The band of the O-H stretch of OH bonded to Si (one mode per cell) at the reacting site after the step Mg-O-H* + HfCl4 → Mg-O-HfCl3* + HCl (earlier: MgCp2 binds at O-H and loses Cp as CpH, then H2O replaces the grafted group's Cp with OH, releasing CpH) on hydroxylated α-cristobalite SiO2(101) (single silanols, 4.9 OH/nm²) (computational cell 1.6 nm² in area) was studied in r2SCAN+rVV10 (remark: not checked against measurements; the product may have lower forms), where its out-of-plane IR intensity per cell equals 42 km/mol.

Within rev-vdW-DF2, the band of the antisymmetric deformation of SiH3 bonded to Si (mixed with the antisymmetric deformation of SiH3 bonded to Ge; 2 modes per cell) at the reacting site after the step Si2H6(g) → SiH3* + SiH3* (at two bonded surface atoms (bare Si and bare Ge)) on otherwise H-saturated Si(110) surface (computational cell 1.3 nm² in area) (remark: not checked against measurements; the product may have lower forms) is found to have an out-of-plane IR intensity per cell of 0.5 km/mol.

Within rev-vdW-DF2, the band of the C-H stretch of CH bonded to two C and two Ru (one mode per cell) at the reacting site after the step RuCp2 → Ru(C5H5)* + C5H5* on bare ruthenium (0001) substrate (computational cell 1.0 nm² in area) (remark: not checked against measurements; the product may have lower forms) is found to have an out-of-plane IR intensity per cell of 0.0 km/mol.

Within rev-vdW-DF2, the band of the C-H stretch of CH3 bonded to Si (the lower in wavenumber of 2 such; one mode per cell) at the reacting site after the step SiMe3(NMe2) → SiMe3* + NMe2* on adsorbate-free β-Si3N4(0001) surface (computational cell 1.5 nm² in area) (remark: not checked against measurements; the product may have lower forms) is found to have an out-of-plane IR intensity per cell of 6.7 km/mol.